| crystal | case | method | remark | local magnetic moment on the Mo solute [μ_B] |
|---|---|---|---|---|
| Mo at the Σ11 (113)[1-10] symmetric tilt grain boundary in fcc Cu | substitutional (Cu replaced), solute loading 1.18 atoms per nm² | DFT-LDA | the functionals differ on the solute's moment | 0.00 |